The (110) facet of Mg2CdN2 (I4/mmm) (8.8 Å thick layer) was studied in HSE03, where its theoretical band gap equals 1.1 eV.
Within r2SCAN+D3(BJ)+SOC, the (11-20) facet of Nb2CSi (P63/mmc) (6.4 Å thick layer) is found to have a theoretical band gap of 0.0 eV.
Within HSE06, the (100) surface of La2PtPd2 (Immm) (12.4 Å film) is found to have a theoretical band gap of 0.0 eV.
The (010) facet of InGa4AlSb6 (Cm) (13.1 Å thick layer) was studied in HISS+SOC, where its theoretical band gap equals 1.3 eV.